First-principles data

We ran PBEsol+SOC on Ni₂RhMo₇ (space group P3m1) (on the lattice of Ru7RhNi2) and found that its density of states N(E) averaged over approximately EF ± 0.2 eV is 0.937 states/eV per atom.
When BaPt2Sb2 (space group I4/mmm) is calculated with PBEsol, the density of states N(E) averaged over approximately EF ± 0.2 eV is 0.445 states/eV per atom.
We ran AM05 on CuHg₇ (space group Cmmm) and found that its density of states N(E) averaged over approximately EF ± 0.2 eV is 0.315 states/eV per atom.
When BiIn₅Ag₂Ni₂ (space group P3m1) (+3% biaxial strain in the (0001) plane, other dimensions held) is calculated with r²SCAN+rVV10, the density of states N(E) averaged over approximately EF ± 0.2 eV is 0.462 states/eV per atom, the total energy per atom referenced to zero strain is 20.18 meV atom⁻¹ and the mean in-plane stress σ∥ (positive = tensile) is 4.736 GPa.
When SnSbSe₂ (space group P2₁/m) is calculated with PBEsol, the density of states N(E) averaged over approximately EF ± 0.2 eV is 0.172 states/eV per atom.
We ran HSE06 on PbSi₂C₂ (space group R3m) and found that its density of states N(E) averaged over approximately EF ± 0.2 eV is 0.130 states/eV per atom.
When NiPt₂Fe₃ (space group C2/m) (at 9 GPa) is calculated with HSE06, the density of states N(E) averaged over approximately EF ± 0.2 eV is 0.412 states/eV per atom, the near-EF spin polarization is -41.95 % and the maximum local spin moment is 3.409 Bohr magnetons.
When PtSr₂CdO₅ (space group Immm) is calculated with PBEsol, the density of states N(E) averaged over approximately EF ± 0.2 eV is 0.175 states/eV per atom.